Formula	Space group	Functional	Remark	Result
NiPt2Si6	Immm	r²SCAN	-	formation enthalpy -0.39 eV atom⁻¹
triclinic Fe8La4Ca3Ba9O30	P1	r2SCAN+U	the magnetic order is undecided	magnetic moment 0.37 Bohr magnetons per atom